Crystal; Space group; Case; Functional; Remark; Result
AgAuCl4; C2/c; V(Cl), site 8f at 0.14 0.32 0.65; DD-RSH-CAM; further charges may be stable; "donor level (+/0) above Ev 0.39 eV; donor ionization energy (+/0) 2.50 eV; acceptor ionization energy (0/-) 2.50 eV; acceptor level (0/-) below Ec 0.39 eV"
B-O5Ta2; C2/c; Na(Ta); DD-RSH-CAM; -; "acceptor ionization energy (0/-) 2.27 eV; acceptor level (0/-) below Ec 3.44 eV; transition level (3-/4-) above Ev 2.68 eV; transition level (3-/4-) below Ec 3.02 eV"
BiSe2; C2/m; Br(Se), site 4i at 0.31 0 0.38; r2SCAN+rVV10 with HSE06 band edges; -; "donor level (+/0) above Ev 0.79 eV; donor ionization energy (+/0) 0.00 eV"
NbS3; P2_1/c; Cl(S), site 4e at 0.13 0.07 0.92; hybrid DFT (HSE06); -; "donor level (+/0) above Ev 0.14 eV; donor ionization energy (+/0) 0.96 eV; acceptor ionization energy (0/-) 0.62 eV; acceptor level (0/-) below Ec 0.48 eV"
Rb4Mg3H10; Cmce; Er on Mg's site, site 8f at 0 0.12 0.84; r2SCAN with HSE06 band edges; 4f levels left out; "donor level (+/0) above Ev 3.00 eV; donor ionization energy (+/0) 1.47 eV; acceptor ionization energy (0/-) 4.13 eV; acceptor level (0/-) below Ec 0.33 eV"
4H-SiC; P63mc; Fe on C's site, site 2a at 0 0 0.19; hybrid DFT (HSE06); further charges may be stable; "triple donor level (3+/2+) above Ev 0.31 eV; triple donor level (3+/2+) below Ec 2.83 eV; donor level (+/0) above Ev 1.91 eV; donor ionization energy (+/0) 1.23 eV; transition level (0/2-) above Ev 2.98 eV; transition level (0/2-) below Ec 0.16 eV"
beta-N4Si3; -; C(Si)–V(Si) pair; DFT (r2SCAN); "the host may rearrange around C_Si–v_Si(-1); the host may rearrange around C_Si–v_Si(-2); C_Si–v_Si can rearrange into a lower defect"; double acceptor level (-/2-) above Ev 1.70 eV
SeTeZn2; P3m1; Te(Zn), site 1b at 1/3 2/3 0.47; hybrid DFT (HSE06); further charges may be stable; "double donor level (2+/+) above Ev 0.22 eV; double donor level (2+/+) below Ec 1.28 eV; donor level (+/0) above Ev 0.55 eV; donor ionization energy (+/0) 0.95 eV; transition level (0/2-) above Ev 1.18 eV; transition level (0/2-) below Ec 0.32 eV"